DFT results

orthorhombic YCr2B6 (Immm), no spin by r²SCAN => density 5.23 g/cc, E_coh per atom 5.91 eV/atom, total density of states (TDOS) at E_F 0.438 per eV per atom
tetragonal AcIr2In2 (P4/nmm) by r²SCAN => density 12.18 g/cc, decomposition energy ΔE_d (compound minus competing phases) 61 meV/atom, E_coh per atom 5.02 eV/atom, total density of states (TDOS) at E_F 0.41 per eV per atom
MoSeS (P-3m1) by optB86b-vdW => density 5.90 g/cc, decomposition energy ΔE_d (compound minus competing phases) 15 meV/atom
rhombohedral CaZrN2 (R-3m) by r²SCAN => density 4.98 g/cc, E_coh per atom 6.10 eV/atom
rhombohedral Pt4Cu3 (R-3m) by r2SCAN+rVV10 => density 16.81 g/cc, decomposition energy ΔE_d (compound minus competing phases) 15 meV/atom, E_coh per atom 5.42 eV/atom, total density of states (TDOS) at E_F 0.66 per eV per atom
cubic Zr8BC7 (Fm-3m), no spin by r²SCAN => density 6.46 g/cc, E_coh per atom 7.48 eV/atom, total density of states (TDOS) at E_F 0.182 per eV per atom
β-PtAl by r²SCAN => density 12.79 g/cc, E_coh per atom 5.62 eV/atom, total density of states (TDOS) at E_F 0.313 per eV per atom [experimental value: PtAl (P213): density 12.8 g/cm³ (X-ray)]
cubic Cd15ZnO16 (Im-3m) by HSE => density 8.12 g/cc, decomposition energy ΔE_d (compound minus competing phases) 20 meV/atom
trigonal Bi8SnGe7Se20 (P3m1) by r2SCAN+rVV10 => density 6.80 g/cc, decomposition energy ΔE_d (compound minus competing phases) 39 meV/atom, E_coh per atom 3.28 eV/atom
trigonal Mg2Ga2Te2S3 (P-3m1) by r2SCAN+rVV10 => density 4.17 g/cc, decomposition energy ΔE_d (compound minus competing phases) 23 meV/atom, E_coh per atom 3.68 eV/atom
SrCuP (P63/mmc) by r²SCAN => density 4.88 g/cc, decomposition energy ΔE_d (compound minus competing phases) -127 meV/atom, E_coh per atom 3.99 eV/atom
triclinic Ga15MoSe40 (P1) by r2SCAN+rVV10 => density 4.97 g/cc, decomposition energy ΔE_d (compound minus competing phases) 71 meV/atom, E_coh per atom 3.28 eV/atom